compound; space group; system; method; remark; result
low-cristobalite SiO2(101) carrying 4.9 single (Q³) SiOH groups per 100 Å²; -; "reaction O-Si(NMe2)3* + NH3 → O-Si(NH2)(NMe2)2* + HNMe2 (co-reactant's ligand exchange; following O-H* + Si(NMe2)4 → O-Si(NMe2)3* + HNMe2; the grafted Si is bonded to one O of the surface), computational cell spanning 1.63 nm^2"; r2SCAN+rVV10; charges from the smooth valence density; "q_Bader(reacting O) at the TS -1.55 e; q_Bader(reacting Si) at the TS 3.09 e"
substitutional O on the C site near the SiO2/4H-SiC(11-20) interface; -; 2.5 Å into the 4H-SiC from interface 1; r2SCAN; "one site in one model; the same calculation in HSE06 missed its lab check"; trap energy ET − EV for the +1/0 transition, with EV of 4H-SiC 1.00 eV
single Ag interstitial in a-C:H with 36% H content; -; q = +1 e, averaged over the simulation cells; r2SCAN+rVV10 on r2SCAN geometries; "not checked against measurements; the glass is a bond-switching model"; Em (10 Å, from lowest-energy site) 1.41 eV
Sb at the coincidence interface of Cu(111) with bcc Ta(110); -; one solute atom per 0.78 nm², matched at 14:10 surface cells, rotated by 10.2°, Ta strained by 3.1% and -2.7%; RPBE; "the same calculation in r2SCAN missed its lab check; an idealized interface, with no sites tried inside the Ta; the conductor would break within itself first"; ΔW_sep per solute atom (Rice-Wang), solute on the Ta fracture surface, negative for embrittlement -1.71 eV
monoclinic ZrO2; -; complex formed by a F-on-O substitution and a F-on-O substitution (F_{O}–F_{O}), charge +1, spin 1/2, on the O site with 3 Zr at a mean 2.09 Å and the O site with 3 Zr at a mean 2.09 Å, about C1 symmetry, nucleus: Zr with 7 O at 2.07 to 2.30 Å, 3.33 Å from the atom with the most spin; DD-PBE0 on HSE06 geometries; "hardly checked against measurements for such a metal; the orbital term is left out, and may be large; the isotropic part lacks core polarization"; axial hyperfine parameter b of ⁹¹Zr (defined by A∥ = a + 2b) -1.31 MHz
initially bare β-Si3N4(10-10), then modified (2 N replaced by 3 O: 3.0 per nm²); -; recoil ejection of Si from the surface, kick along the outward normal to the Si atom, which has 1 Si-N and 3 Si-O bonds to the surface and lies 1.04 Å below the highest atom, 1.32 nm² cell at 0 K; PBEsol on r2SCAN geometries; not checked against measurements; single-point removal energy of neutral Si with no geometry optimization 18.44 eV
substitutional C on an O site near the amorphous Al2O3/amorphous InGaZnO4 interface; -; z = 2.8 Å into amorphous InGaZnO4, with z = 0 at interface 1; HISS; "one site in one model; one charge is only metastable; the glass itself may hold the carrier; includes a wider rearrangement of the stack; an unsure charge correction; the same calculation in HSE06 missed its lab check"; trap energy ET − EV for the +6/+4 transition, with respect to the a-InGaZnO4 valence band 3.57 eV
c-BN; -; complex formed by a Si-on-B substitution and a N-site vacancy (Si_{B}–V_{N}), charge 0, spin 1, about C3v symmetry, nucleus: B with 3 N at 1.54 to 1.56 Å and 1 Si at 2.18 Å, 2.18 Å from the atom with the most spin, mean of 3 alike; HSE06; in a test radical the isotropic part was over 25% off the all-electron value; "boron-11 hyperfine tensor eigenvalue closest to zero 67.9 MHz; intermediate-magnitude principal value of A(¹¹B) 68.9 MHz; ¹¹B hyperfine tensor eigenvalue of largest magnitude 108 MHz; core-polarization contribution to the ¹¹B isotropic hyperfine coupling constant -15.4 MHz"
rutile SnO2; -; complex formed by an Al-on-Sn substitution and an Al-on-Sn substitution (Al_{Sn}–Al_{Sn}), charge 0, spin 1, about C1 symmetry, nucleus: Al with 6 O at 1.84 to 2.12 Å, part of the defect, 2.12 Å from the atom with the most spin; PBEsol on HSE06 geometries; "not a gapped ground state in this method; the sign means little, as η is near 1"; ²⁷Al CQ 3.48 MHz
monoclinic HfO2; P21/c; vacancy of O next to a vacancy of O, on the O site with 4 Hf neighbours at a mean 2.20 Å and the O site with 4 Hf neighbours at a mean 2.20 Å, net spin 1 μB at charge -1 and 0 μB at charge -2; HSE06; "the spin is unsure; the host also self-traps holes; such energies were too low in their lab check"; vertical PL energy, valence band hole captured by the defect at q = -2 4.68 eV
amorphous gallium zinc oxide with an atomic Ga:Zn ratio of 1:5; -; Zn atom (bonded to 4 O at 1.89 to 2.03 Å), melt-quench model no. 3, without defects; HSE06 on r2SCAN geometries; "such values missed their lab check; a learned potential made the glass; the sign means little, as η is near 1"; ⁶⁷Zn quadrupole coupling C_Q (eQV_zz/h) 15.7 MHz
[Ce(C2O4)2(OH)(H2O)2]²⁻(aq); -; "distorted capped trigonal prismatic, doublet, ligand bound by 4 carboxyl O; ligand, in any protonation state: oxalate"; B3LYP-D4/C-PCM with no outer waters; -; "length of the O–H bond to the most positive H atom 0.971 Å; E_ZPE 285.0 kJ mol⁻¹; coordination number of cerium 7"
hydroxylated α-Al2O3(0001) (15.3 bridging OH/nm²); -; Zr atom (bonded to 4 O, and to 3 O of the surface) of intact adsorbed Zr(OMe)4, surface coverage 0.73 nm⁻²; PBEsol ΔSCF on r2SCAN+rVV10 geometries; "its lab check passed, but had no case like this; its calibration, in a metal, may not carry over; less sure for a transition metal in a compound"; Zr 3d5/2 binding energy (referenced to the vacuum level of the adsorbate-free surface, calibrated to one measured line) 185.14 eV
a-SiO2 with one OH per six Si and one extra Sn atom; -; charge state q = 0, lowest-energy site per supercell, averaged over supercells; r2SCAN; the glass is a bond-switching model; "Bader partial charge of tin 1.30 e; total magnetisation 0.0 μ_B"
gaseous TaF4(SMe); -; name: tetrafluoro(methanethiolato)tantalum; binary-encounter-Bethe (BEB) theory on G0W0 levels//ωB97X-D3(BJ); not checked against measurements; "electron-impact TICS at 100 eV 14.7 Å²; electron-impact TICS at 200 eV 12.7 Å²; electron-impact TICS at 500 eV 7.97 Å²; electron-impact TICS at 1000 eV 4.97 Å²"
anatase TiO2(001) following replacement of oxygen by fluorine on the bare surface, 10.9 O/nm² removed and 2 F added per O; -; reaction O(surface) + F2(g) → 2 F(surface) + 1/2 O2(g), in-plane supercell area: 1.28 nm2; rev-vdW-DF2//r2SCAN+rVV10; "not checked against measurements; a rebuilt layer, which a real surface needn't reach; the starting surface has a lower form"; average ΔE of reaction over the coverage range from zero to the present coverage -4.31 eV
elementary step Mo((CH3)3CN)2Cl2* → Mo((CH3)3CN)2Cl* + Cl* on an Si-precovered (11.4 nm⁻²) Mo(110) slab; -; periodic surface cell of 1.75 square nanometres; harmonic transition-state theory on rev-vdW-DF2; "this method missed its lab check on clean surfaces' barriers; the surface itself rearranges; may be too fast, as any rise to the separated fragments isn't counted"; log10 of the reactive sticking coefficient at 300 °C 0.0
exit-channel complex of the protolysis Pt(CH3O)F5(g) + CH3OH(g) → Pt(CH3O)2F4(g) + HF(g); -; in the S = 1 spin state; PW6B95-D3(BJ)//ωB97X-D3(BJ); "not checked against measurements; a species has a lower, rearranged form; strong spin-orbit coupling is left out"; H − H(separated reactants) at 298 K -152.0 kJ mol⁻¹
reaction SiH2Cl2* → SiH2Cl* + Cl* on Si-terminated IrSi(011) (axes b < a < c) precovered with 4.4 PF3 per nm²; -; periodic surface cell of 1.57 square nanometres; r2SCAN+rVV10//rev-vdW-DF2; not checked against measurements; reaction energy with each species adsorbed separately -1.00 eV
clean Ru(0001); -; "C atom (bonded to 3 H and N; one of 3 alike) of intact adsorbed AlH3(NMe3), surface coverage 0.99 nm⁻²"; PBEsol ΔSCF on r2SCAN+rVV10 geometries; "not checked against measurements; the hole is probably overscreened in this small cell; a charge-transfer final state, so the main line may lie higher"; core-level C 1s binding-energy shift (relative to C bonded to 3 H and N in gaseous AlH3(NMe3), after adding the adsorbate-free surface's work function) 0.46 eV
4H-SiC; -; Ta-on-Si substitution (Ta_{Si}), 4H polytype, charge 0, spin 1/2, on the quasi-cubic site of Si, about C1 symmetry, nucleus: C with 3 Si at 1.87 to 1.88 Å and 1 Ta at 2.12 Å, 2.12 Å from the atom with the most spin; HSE06; not fully relaxed; "A_iso(¹³C) -15.9 MHz; ¹³C anisotropic hyperfine parameter b (A∥ = a + 2b) 1.30 MHz; local spin population from Voronoi analysis 0.034 electrons; l = 0 projected spin population in the atom's PAW sphere -0.002 electrons; net p-electron spin within the atom's projector augmented-wave sphere -0.007 electrons"
gas-phase dissociative electron attachment e⁻ + AsH(OiPr)2 → As(OiPr)2 + H⁻; -; -; r2SCAN-D4//ωB97X-D3(BJ); not checked against measurements; thermodynamic threshold (T = 0 K) 2.13 eV
the transition state of the gas-phase reaction MoCp2 + Si(NH2)(OSiH3)3 → MoH(NHSi(OSiH3)3)Cp2; -; "singlet path; second reactant: a molecular model of an amino group on oxide; surface modeled: silicon oxynitride"; ωB97X-D3(BJ); -; "imaginary frequency ν‡ (absolute value) 1322 cm^-1; Hirshfeld charge of the first reactant fragment 0.22 e"
interstitial O near the a-HfO2/a-In2O3 interface; -; in a-In2O3, 2.9 Å from interface 2, nearest neighbours 1 Hf + 2 In (q = +1) and 4 In (q = -2); HISS; "one site in one model; the glass itself may hold the carrier; the defect moves or rebonds away from this site; not converged with the cell's size; the same calculation in HSE06 missed its lab check"; trap energy ET − EV for the 0/-2 transition, with respect to the a-In2O3 valence band 2.54 eV
rhombohedral LaAlO3; -; complex formed by a Hf-on-Al substitution and a Mg-on-Al substitution (Hf_{Al}–Mg_{Al}), charge 0, atom: O with 1 Mg at 1.95 Å, 1 Hf at 1.98 Å and 4 La at 2.40 to 3.11 Å, 1.9 Å from the defect; r2SCAN ΔSCF; such values missed their lab check; "O 1s core-level shift relative to the perfect crystal -0.09 eV; initial-state contribution to the O 1s core-level shift relative to the perfect crystal 0.06 eV; screening contribution to the O 1s binding-energy shift with respect to the pristine crystal -0.15 eV"
single-layer SnS sheet with the SnS-type lattice; -; at +2% biaxial strain, in a form that is relaxed from a start with the two planes slid opposite ways, and the metals close together between the chalcogens, on the polar form's lattice; r2SCAN; not checked against measurements; E − E_polar 263.92 meV per 4-atom cell
aqueous [CrBr(H2O)5]²⁺; -; octahedral, quartet; ωB97M-V/SMD//B3LYP-D4 with no outer waters; -; "Cr charge in Knizia's intrinsic atomic orbital scheme 1.50 e; Br ligand charge (IAO) -0.54 e; average H2O ligand charge (IAO) 0.21 e; maximum hydrogen IAO charge 0.454 e; atomic spin population of chromium 2.96"
amorphous gallium zinc oxide with an atomic Ga:Zn ratio of 2:1; -; "O atom (bonded to 3 Ga; 3.81 Å from the defect) at an O vacancy (charge +2; the missing O was bonded to 2 Ga and 1 Zn; nearest metals Zn at 2.6 Å, Zn at 3.0 Å, Ga at 3.1 Å, Ga at 3.2 Å and Ga at 3.6 Å)"; LAK on r2SCAN geometries; "such values missed their lab check; a learned potential made the glass"; ¹⁷O quadrupolar coupling constant C_Q 4.83 MHz
bare Cu2O (111) substrate; -; "C atom (bonded to O and 2 C; one of 2 alike) of intact adsorbed acetylacetone (enol), surface coverage 0.81 nm⁻²"; r2SCAN on r2SCAN+rVV10 geometries; "another termination may be more stable; the surface is metastable, as it has a lower form; includes a rearrangement of the slab; less sure, as electrons probably drifted into a level that the hole pulls down"; "Bader charge of C with the core hole (hole charge included) -0.36 e; ΔN_Bader of the adsorbate (core-hole state minus ground state, overestimates charge transfer) 0.63"
aqueous Si-F bond hydrolysis in the halogen-etched Si model cluster Si(SiH3)3-F; -; no further explicit waters, etchant at 1 mol/L, direct path with no adduct; LC-ωPBE-D3(BJ)/SMD//B3LYP-D4; this method missed its lab check; "relative Gibbs energy of the pre-reactive complex (25 °C, separated reactants as zero) 15.0 kJ mol⁻¹; free energy of activation (ΔG‡) measured from the separate reactants for Si-F bond rupture accompanied by Si-O bond formation and hydrogen transfer at 25 °C 129.3 kJ mol⁻¹; ΔG(separated reactants → product complex) at 25 °C 33.3 kJ mol⁻¹"
Bi at an Mo site in a-Mo2C; -; averaged over sites; RPBE on r2SCAN geometries; "not checked against measurements; a learned potential made the glass; some hops end in hardly any well; only 2 sites gave a value; sites were chosen for an easy hop of the host's atom"; jump barrier into an adjacent molybdenum vacancy 0.57 eV
clean Ir(111); -; ordered monolayer of the amine C4H11N (R-NH2 → RNH2*, R = butyl), molecular coverage 5.24 nm⁻², 1 per periodic cell; rev-vdW-DF2; "not checked against measurements; a thicker slab probably binds a little more strongly"; "energy change per molecule on reaction of the gas with the uncoated surface (negative if energy is released) -1.26 eV; monolayer formation energy per unit area from the uncoated surface and the gas (negative if favourable) -6.6 eV/nm²"